First-principles data

formula & case & functional & remark & result \\
\hline
Q³ α-cristobalite SiO$_2$(101) surface (4.9 SiOH nm⁻²) & band of the antisymmetric Si-O stretch of O bonded to C and Si (mixed with the skeletal bend at Si bonded to C and three O; one mode per cell) at the reacting site after the step O-H* + SiPh(OMe)3 → O-SiPh(OMe)2* + MeOH, cell area 1.6 nm² & r2SCAN+rVV10 & the product may have lower forms & average bond length for the stretching mode 1.639 Å; Cartesian force constant of the bonded pair projected onto the bond axis 23.8 eV/Å²; contribution of the assigned motion to the band 51 % \\
H-passivated Si(100)-2×1 surface made up of H–Si–Si–H dimers & band of the antisymmetric C-H stretch of CH3 bonded to O (the higher in wavenumber of 2 such; 2 modes per cell) at the reacting site after the step Si-H* + Si(nPr)(OMe)3 → Si-Si(nPr)(OMe)2* + MeOH, cell area 1.2 nm² & rev-vdW-DF2 & the product may have lower forms & average bond length for the stretching mode 1.101 Å \\